| Crystal | Space group | Case | Functional | Remark | Electron effective mass [mₑ] |
|---|---|---|---|---|---|
| orthorhombic-I HfO2 | Pbca, #61 | +4.5% shear strain between [001] and [010] | AK13 | - | 1.52 |
| Al2InAs2Sb | Cm, #8 | - | mBEEF | - | 0.10 |
| C10H14N4O3 | P-1, #2 | at 2 GPa | r2SCAN+D3(BJ) | - | 1.49 |
| Mg2Pb3Se3S2 | Imm2 | +1.5% uniaxial strain along [100] | DFT (PBEsol) | - | 0.23 |
| Ba2BiAsO6 | R-3 | on the lattice of Ba2BiSbO6 | HSE06 hybrid DFT | doubtful | 0.30 |
| Zn4HgMg3Se8 | P3m1, #156 | - | HSE06 hybrid DFT | - | 0.15 |
| C18H16O4S2 | P2_1/c, #14 | - | DFT-LDA | - | 8.01 |
| AlKSe2 | I4/mcm, #140 | - | revTPSS | - | 0.23 |
| Ti2Al2O7 | Fd-3m, #227 | - | r2SCAN meta-GGA | - | 0.45 |
| InAl5P2As4 | P3m1, #156 | -1% uniaxial strain along [1-100] | DFT (PBEsol) | - | 0.33 |
| chalcopyrite AlCuSe2 | I-42d, #122 | -1% uniaxial strain along [001] | HSE06 hybrid DFT | - | 0.16 |
| Zn4PbS5 | I-4m2, #119 | - | AM05 | - | 0.79 |
| CS14 | R-3m, #166 | at 6 GPa | r2SCAN+D3(BJ) | - | 0.60 |
| chalcopyrite InAgTe2 | - | at 3 GPa | DFT (PBEsol) | doubtful: the gap is so narrow that the bands may be inverted | 0.03 |
| K4BeAsP | R3m | - | rSCAN | - | 0.30 |
| MnZnGa4O8 | F-43m | +1% biaxial strain in the (111) plane | DFT (PBEsol) | - | 0.20 |
| PtZrHfS6 | P3m1, #156 | - | vdW-DF3-opt2 | - | 0.58 |
| Sn2CaSrO6 | P4/mmm, #123 | - | DFT (PBEsol) | - | 0.21 |
| AgYSe2 | C2/m, #12 | +1.5% biaxial strain in the (100) plane | SCAN+rVV10 | doubtful | 1.02 |
| C2H6Br5SeTa | Cmc21 | +0.8% biaxial strain in the (100) plane | optB88-vdW | doubtful | 3.95 |
| KSbF6 | Fm-3m, #225 | - | DFT (PBEsol) | - | 1.11 |
| monoclinic benzene (C6H6) | - | +3% biaxial strain in the (001) plane, other dimensions held | optB88-vdW | doubtful | 1.66 |
| NbRb3O4 | I-42m, #121 | - | DFT (PBEsol) | - | 0.57 |
| AlFeKH6 | P312, #149 | - | HSE06 hybrid DFT | - | 1.49 |